{"compound": "hexagonal YPd6Ge4", "space_group": "P-6m2", "method": "r2SCAN", "interband imaginary permittivity ε″ at 0.5 eV": 55, "interband imaginary permittivity ε″ at 0.75 eV": 49, "interband imaginary permittivity ε″ at 1 eV": 34, "interband imaginary permittivity ε″ at 1.25 eV": 24, "interband imaginary permittivity ε″ at 1.5 eV": 22, "interband imaginary permittivity ε″ at 2 eV": 19}
{"compound": "Y2AgGe", "space_group": "P21/m", "method": "r2SCAN", "magnetic moment at the Ge site [μB]": -0.03}
{"compound": "monoclinic SrIrIn", "space_group": "C2/m", "method": "r2SCAN", "N(EF) with SOC [per eV per atom]": 0.70}
{"compound": "orthorhombic RbSr2US5", "space_group": "Immm", "method": "r2SCAN+rVV10", "average volume per atom [Å3/atom]": 30}
{"compound": "monoclinic CsPb2PuBr8", "space_group": "P2/m", "method": "r2SCAN+rVV10", "effective mass of holes at 16° to the c-axis [m_e]": 44}
{"compound": "rhombohedral Ag2GaBi", "space_group": "R-3m", "method": "r2SCAN", "average partial charge on silver by Bader partitioning [e]": -0.20, "average partial charge on gallium by Bader partitioning [e]": 0.25, "average partial charge on bismuth by Bader partitioning [e]": 0.16}
{"compound": "tetragonal Sr2PdAu3Bi4", "space_group": "P-4m2", "method": "r2SCAN+rVV10", "bismuth 6p occupation number per atom": 3.7, "centroid of the occupied Bi 6p PDOS (EF = 0) [eV]": -3.29}
{"compound": "hexagonal NaMg2RuH7", "space_group": "P63/mmc", "system": "99Ru Mössbauer spectrum", "method": "r2SCAN", "isomer shift (IS) at the Ru site relative to Ru metal [mm/s]": -0.12, "quadrupole coupling eQV_zz at the Ru site [mm/s]": 0.07, "principal component of the electric field gradient at the ruthenium site [×10²¹ V/m²]": 0.96, "quadrupole asymmetry parameter for ruthenium": 0.00}